{"compound": "Bi31TcAs16TeS31", "space_group": "Pm", "method": "r²SCAN+rVV10", "bulk modulus B [GPa]": 37}
{"compound": "HfLa₄N₅ (10-14) surface", "space_group": "R-3m", "method": "DFT (r2SCAN)", "γ_surf [J/m2]": 0.88}
{"compound": "alpha-O₅V₂", "method": "r²SCAN+D4", "shear modulus μ [GPa]": 38, "E-modulus [GPa]": 98}
{"compound": "InS₂Tl-II (10-14) surface", "method": "r²SCAN+rVV10", "γ_surf [J/m2]": 0.42}